Compound, Case, Method, Remark, Energetically favoured charge state [e]
an extra Ni atom in amorphous Nb2O5, Fermi level at mid-gap, HSE06 on r2SCAN geometries, not checked against measurements; a learned potential made the glass, 2